First-principles data

Compound; Case; Functional; Remark; Result
amorphous form of InGaZnO4; "O atom (bonded to 1 In and 2 Ga; 3.12 Å from the defect) at an O vacancy holding two H (charge +2; as one H on metal and a hydroxyl; the missing O was bonded to 3 In and 1 Ga; nearest metals In at 2.1 Å, In at 2.2 Å, Ga at 2.3 Å, In at 2.4 Å and Ga at 3.4 Å)"; HSE06 on r2SCAN geometries; "such values missed their lab check; a learned potential made the glass"; quadrupole coupling C_Q of ¹⁷O 3.30 MHz
OH-terminated α-cristobalite SiO2(101), 4.9 single SiOH/nm²; "reaction O-GaMe2* + O3 → O-GaMe(CH2-OOOH)* (oxidant's insertion; following O-H* + GaMe3 → O-GaMe2* + CH4; the grafted Ga is bonded to one O and one OH of the surface), 1.63 nm² cell"; transition-state theory on HSE06-D3(BJ)//r2SCAN+rVV10; "not checked against measurements; one determinant describes ozone poorly"; "log10 of the rate of crossing the barrier in s⁻¹ (from the gas at 1 Torr, per free site, 100 °C) -3.9; log10 of the rate of crossing the barrier in s⁻¹ (from the gas at 1 Torr, per free site, 200 °C) -2.7; log10 of the rate of crossing the barrier in s⁻¹ (from the gas at 1 Torr, per free site, 300 °C) -1.9; log10 of the rate of crossing the barrier in s⁻¹ (from the gas at 1 Torr, per free site, 400 °C) -1.2"
clean Ru(0001) surface; "bis(ethylcyclopentadienyl)ruthenium adsorbed on a full inhibitor layer of methanethiol (bound by MeSH → CH3S* + ½ H2; 6.3 per nm²), 1.57 nm² cell"; r2SCAN+rVV10; -; "shortest distance from the molecule's H to an inhibitor's S 2.71 Å; height of the precursor's Ru above the undisturbed layer's top heavy atom 3.2 Å; net Bader charge of the adsorbed molecule 0.01 e"
gas-phase dissociation CoCp(C2H4)⁺ → CoCp + C2H4⁺; -; ωB97M-V//ωB97X-D3(BJ); not checked against measurements; dissociation energy at 0 K 5.21 eV